Simulation summary

| crystal | space group | system | method | result |
|---|---|---|---|---|
| 1T-palladium ditelluride | - | - | PBEsol+DMFT | maximum PM-phase persistent d-shell moment 0.026 μB; maximum equal-time d-shell moment 0.807 μB; quasiparticle mass renormalization 1.018 |
| Cs2VMnF6 | Fm-3m | - | PBEsol+DMFT | maximum PM-phase persistent d-shell moment 4.930 μB; maximum equal-time d-shell moment 4.937 μB |
| Nb4InC2P | P-6m2, hexagonal | - | PBEsol+DMFT | maximum PM-phase persistent d-shell moment 0.089 μB; maximum equal-time d-shell moment 1.700 μB; quasiparticle mass renormalization 1.077 |
| L12 MnNi3 | Pm-3m, cubic | +1.6% (001) biaxial strain | PBEsol+DMFT | maximum PM-phase persistent d-shell moment 3.470 μB; maximum equal-time d-shell moment 3.644 μB |
| CoIn2 | P4/mmm, tetragonal | - | PBEsol+DMFT | maximum PM-phase persistent d-shell moment 0.226 μB; maximum equal-time d-shell moment 1.403 μB; quasiparticle mass renormalization 1.407 |
| cubic perovskite SrFeO3 | Pm-3m | - | PBEsol+DMFT | maximum PM-phase persistent d-shell moment 3.703 μB; maximum equal-time d-shell moment 3.870 μB |
| RhNiSi4 | R-3m | - | PBEsol+DMFT | maximum PM-phase persistent d-shell moment 0.035 μB; maximum equal-time d-shell moment 1.115 μB; quasiparticle mass renormalization 1.028 |
| Na2ScMnSe4 | P2/m, monoclinic | - | PBEsol+DMFT | maximum PM-phase persistent d-shell moment 4.036 μB; maximum equal-time d-shell moment 4.147 μB |
| K2ZrRuO6 | Fm-3m | - | PBEsol+DMFT | maximum PM-phase persistent d-shell moment 1.090 μB; maximum equal-time d-shell moment 1.969 μB; quasiparticle mass renormalization 1.909 |
| RuW3O8 | Immm, orthorhombic | - | PBEsol+DMFT | maximum PM-phase persistent d-shell moment 0.077 μB; maximum equal-time d-shell moment 1.252 μB; quasiparticle mass renormalization 1.024 |
| ZrTi3Te8 | R-3m | -1.5% uniaxial strain along [1-100] | PBEsol+DMFT | maximum PM-phase persistent d-shell moment 0.126 μB; maximum equal-time d-shell moment 1.538 μB; quasiparticle mass renormalization 1.128 |
| SrRhSi | P4/nmm, tetragonal | - | PBEsol+DMFT | maximum PM-phase persistent d-shell moment 0.000 μB; maximum equal-time d-shell moment 1.135 μB; quasiparticle mass renormalization 1.020 |